Q: What does r2SCAN+rVV10 give for MoO2Cl2 adsorbed on a full inhibitor layer of butanethiol (bound by BuSH + F* → C4H9S* + HF; 4.2 per nm²) on a-HfO2 surface covered with fluorine at 6.7 atoms/nm² (supercell area of 1.19 nm²) (remark: one patch of a glass that a learned potential made; the slab has a lower form)?
A: The shortest distance from the molecule's Mo to an inhibitor's S is 2.53 Å, the shortest distance from the molecule's Cl to the surface's Hf is 2.77 Å, the height of the precursor's Mo above the undisturbed layer's top heavy atom is -2.1 Å and the net Bader charge of the adsorbed molecule is -0.32 e.

Task: estimate the transition-state theory on rev-vdW-DF2//r2SCAN+rVV10 result for trimethylgallium adsorbed on a full inhibitor layer of aniline (bound by aniline → C6H6N* + ½ H2; 4.5 per nm²), less one molecule per cell, on clean TiN (100) facet (1.78 nm² periodic slab, gas held at 10 Pa) (remark: not checked against measurements; with estimated vibrations).
Answer: log10 of the equilibrium fractional coverage by the intact molecule, ignoring reactions (250 °C) -6.4

Task: estimate the transition-state theory on ωB97M-V//r2SCAN+rVV10 result for H2 adsorbed on methylated amorphous SiO2 (a model of SiOCH), with 2.8 Si-CH3 and 1.4 OH per nm², carrying the product of O-H* + Ru(dmpd)2 → O-Ru(dmpd)* + Hdmpd (1.45 nm² periodic slab, gas held at 10 Pa) (remark: not checked against measurements; one patch of a glass that a learned potential made; the precursor's own reaction is doubtful; the slab may have a lower form).
Answer: log10 of the equilibrium fractional coverage by the intact molecule, ignoring reactions (250 °C) -5.5

Q: What does transition-state theory on r2SCAN+rVV10 give for the reaction Ru(EtCp)2 → Ru(EtCp)* + EtCp* (Ru(EtCp)2 = bis(ethylcyclopentadienyl)ruthenium) at a full inhibitor layer of 1,3-diisopropylimidazol-2-ylidene (bound by IiPr → IiPr*; 1.3 per nm²), less one molecule per cell, on bare Cu(111) (1.48 nm² cell, gas at 10 Pa) (remark: not checked against measurements; with estimated vibrations)?
A: The log10 of the net rate per site in s⁻¹, ignoring competing reactions (150 °C) is -10.9, the log10 of the net rate per site in s⁻¹, ignoring competing reactions (250 °C) is -8.9 and the log10 of the net rate per site in s⁻¹, ignoring competing reactions (350 °C) is -7.6.

Q: What does transition-state theory on r2SCAN+rVV10 give for the reaction C7H5O* + H2 → benzaldehyde + H* at a full inhibitor layer of benzaldehyde (bound by benzaldehyde → C7H5O* + ½ H2; 2.5 per nm²) on bare Ru(0001) (1.57 nm² cell, gas at 10 Pa) (remark: this method missed its lab check on layers' densities and losses)?
A: The log10 of the reverse rate constant in s⁻¹ (250 °C) is 7.2, the Arrhenius activation energy of desorption of the gaseous product (250 °C) is 3.29 eV, the log10 of the prefactor of desorption of the gaseous product in s⁻¹ (250 °C) is 20.0, the log10 of the rate constant of desorption of the gaseous product in s⁻¹ (250 °C) is -11.7 and the log10 of the reaction probability per collision (250 °C) is -21.1.

Q: What does optB88-vdW//r2SCAN+rVV10 give for the reaction Ru(EtCp)2 → Ru(EtCp)* + EtCp* (Ru(EtCp)2 = bis(ethylcyclopentadienyl)ruthenium) on bare TiC(100) (1.21 nm² cell) (remark: r2SCAN+rVV10 missed its lab check on barriers; a structure isn't fully relaxed; crowded by its periodic images)?
A: The activation barrier (from the adsorbed state) is 2.01 eV and the transition-state energy (relative to the separated reactants) is 0.95 eV.

Task: estimate the r2SCAN+rVV10 result for bis(acetylacetonato)dioxomolybdenum adsorbed on a full inhibitor layer of aniline (bound by aniline → C6H6N* + ½ H2; 2.7 per nm²) on bare W(110) (1.48 nm² cell) (remark: not checked against measurements).
Answer: molecular adsorption energy (negative if bound) -3.11 eV

Task: estimate the transition-state theory on optB88-vdW//r2SCAN+rVV10 result for the reaction Ru(dmbd)(CO)3 → Ru(dmbd)(CO)2* + CO (Ru(dmbd)(CO)3 = tricarbonyl(2,3-dimethylbutadiene)ruthenium) on Si(100)-(2×1), with one NH2 and one H on each dimer, and every NH2 on the same side of the row (1.18 nm² cell, gas at 10 Pa) (remark: r2SCAN+rVV10 missed its lab check on sticking probabilities).
Answer: Arrhenius activation energy of the reaction from the adsorbed state (250 °C) 1.53 eV, log10 of the rate constant of the reaction from the adsorbed state in s⁻¹ (250 °C) -1.6, log10 of the reverse rate constant in s⁻¹ (250 °C) 8.4 and log10 of the reaction probability per collision (250 °C) -13.1

Q: What does transition-state theory on HSE06-D3(BJ)//r2SCAN+rVV10 give for the reaction MoCl5 → MoCl4* + Cl* at a full inhibitor layer of pinacolborane (bound by HBpin + H* → BC6H12O2* + H2; 2.7 per nm²), less one molecule per cell, on a-Al2O3 slab with 7.2 surface OH per nm² (1.11 nm² periodic slab, gas held at 10 Pa) (remark: not checked against measurements; from a constrained structure, not a true saddle; one patch of a glass that a learned potential made; the slab has a lower form; with estimated vibrations)?
A: The log10 of the rate constant of the reaction from the adsorbed state in s⁻¹ (400 °C) is 6.1.

Task: estimate the optB88-vdW//r2SCAN+rVV10 result for the reaction [C12H28NSi]* + MoO2Cl2 → Cl* + [C12H28NSi]MoO2Cl* at a full inhibitor layer of (dimethylamino)dimethyl(octyl)silane (bound by SiMe2(nOct)(NMe2) → SiC12H28N* + ½ H2; 2.6 per nm²) on pristine Mo(110) (supercell area of 1.54 nm²) (remark: not checked against measurements; the top may be a constrained point on the way into the layer).
Answer: transition-state energy (relative to the separated reactants) 0.05 eV

Task: estimate the transition-state theory on r2SCAN+rVV10 result for the reaction [C4H9S]* + Ru(EtCp)2 → EtCp* + [C4H9S]Ru(EtCp) (Ru(EtCp)2 = bis(ethylcyclopentadienyl)ruthenium) at a full inhibitor layer of butanethiol (bound by BuSH → C4H9S* + ½ H2; 6.5 per nm²) on clean NiAl (110) facet (0.92 nm² periodic slab, gas held at 10 Pa) (remark: not checked against measurements; a surface atom is drawn up, over an unknown barrier; an inhibitor lifts off the surface, over an unknown barrier; crowded by its periodic images; from a constrained structure, not a true saddle; the final products' energy is unknown; with estimated vibrations).
Answer: log10 of the net rate per site in s⁻¹, ignoring competing reactions (150 °C) -57.2, log10 of the net rate per site in s⁻¹, ignoring competing reactions (250 °C) -46.4 and log10 of the net rate per site in s⁻¹, ignoring competing reactions (350 °C) -39.0

Task: estimate the transition-state theory on HSE06-D3(BJ)//r2SCAN+rVV10 result for the reaction Si-H* + MoCl5 → Si-Cl* + MoHCl4 on β-Si3N4(0001) with 6.0 Si-H and 6.0 NH per nm² (1.50 nm² cell, gas at 10 Pa) (remark: r2SCAN+rVV10 missed its lab check on sticking probabilities; includes a rearrangement of the surface; the adsorbed molecule has a nearly broken bond; with estimated vibrations).
Answer: log10 of the net rate per site in s⁻¹, ignoring competing reactions (150 °C) -7.3, log10 of the net rate per site in s⁻¹, ignoring competing reactions (250 °C) -3.6, log10 of the net rate per site in s⁻¹, ignoring competing reactions (350 °C) -1.5 and log10 of the net rate per site in s⁻¹, ignoring competing reactions (450 °C) -1.3

Q: What does transition-state theory on r2SCAN+rVV10 give for the reaction SiMe2(NMe2)2 → SiMe2(NMe2)* + NMe2* (SiMe2(NMe2)2 = bis(dimethylamino)dimethylsilane) on bare cubic TaN(100), distorted (1.54 nm² cell, gas at 10 Pa) (remark: this method missed its lab check on sticking probabilities; a structure isn't fully relaxed; the ideal slab's distortion is peculiar to this cell)?
A: The Arrhenius activation energy of the reaction from the adsorbed state (250 °C) is 0.07 eV, the log10 of the prefactor of the reaction from the adsorbed state in s⁻¹ (250 °C) is 13.3, the log10 of the rate constant of the reaction from the adsorbed state in s⁻¹ (250 °C) is 12.6, the log10 of the reverse rate constant in s⁻¹ (250 °C) is 11.4 and the log10 of the forward rate per site in s⁻¹, ignoring the reverse reaction (250 °C) is 4.3.

Q: What does transition-state theory on r2SCAN+rVV10 give for the reaction Mo(NtBu)2(NMe2)* + H2 → MoH(NtBu)2* + HNMe2 on wurtzite CoO(0001) with 5.7 bridging OH per nm² (a model of cobalt's native oxide), carrying the product of O-H* + Mo(NtBu)2(NMe2)2 → O-Mo(NtBu)2(NMe2)* + HNMe2 (1.40 nm² periodic slab, gas held at 10 Pa) (remark: not checked against measurements; the reference surface relaxed to a lower form; with estimated vibrations)?
A: The Arrhenius activation energy of the reaction from the adsorbed state (250 °C) is 1.13 eV, the log10 of the prefactor of the reaction from the adsorbed state in s⁻¹ (250 °C) is 10.1, the log10 of the rate constant of the reaction from the adsorbed state in s⁻¹ (250 °C) is -0.7, the log10 of the reverse rate constant in s⁻¹ (250 °C) is 1.2, the Arrhenius activation energy of desorption of the gaseous product (250 °C) is 1.10 eV and the log10 of the prefactor of desorption of the gaseous product in s⁻¹ (250 °C) is 18.0.

Q: What does r2SCAN+rVV10 give for H2O adsorbed on a full inhibitor layer of acetylacetone (enol) (bound by Hacac + OH* → C5H7O2* + H2O; 2.5 per nm²) on disordered RuO2 layer on Ru(0001), with 3.8 OH per nm² (a model of ruthenium's native oxide) (supercell area of 1.57 nm²) (remark: one patch of a glass that a learned potential made)?
A: The change in the cell's dipole moment on adsorption (positive if its positive end points outward) is -0.02 e Å, the change in work function on adsorption is 0.03 eV, the zero-point correction to the adsorption energy is 0.11 eV and the harmonic entropy of adsorption (250 °C, 1 bar) is -163 J/(mol K).

Q: What does r2SCAN+rVV10 give for the reaction Ru(PhEt)* + H2 → Ru(H2)* + PhEt on amorphous WO3 with 4.1 OH per nm² (a model of tungsten's native oxide), carrying the product of Ru(PhEt)(Et-chd) → Ru(PhEt)* + Et-chd (1.46 nm² cell) (remark: one patch of a glass that a learned potential made; the precursor's own reaction is doubtful; the saddle covers only an earlier part of the step)?
A: The Ru-H distance at the transition state (a bond that the reaction forms) is 2.23 Å, the Ru-C distance at the transition state (a bond that the reaction breaks, shortest of 6) is 2.16 Å, the Ru-C distance at the transition state (a bond that the reaction breaks, longest of 6) is 2.21 Å and the lower bound on the transition state's imaginary frequency is 86 cm-1.